Simulation summary

Within DFT-r2SCAN, Lu2TiO5 (space group C2/c) is found to have an electron effective mass along c of 2.2 m_e and an electron effective mass along b of 4.6 m_e.